Computed values

Task: estimate the r2SCAN+U+rVV10 result for Cs₃Fe₂Cl₈ in C2/m, no. 12.
Answer: states at the Fermi level 0.76 per eV per atom

Q: What does r2SCAN give for ordered Y₂GeSe₀.₅S₀.₅ in P2/m, no. 10?
A: The states at the Fermi level is 0.14 per eV per atom.

Q: What does r2SCAN+rVV10 give for Ba₂InGa₂As₄ in C2/m, no. 12?
A: The states at the Fermi level is 0.25 per eV per atom.

Task: estimate the r2SCAN result for SrPt3Ge in Cmcm.
Answer: states at the Fermi level 0.21 per eV per atom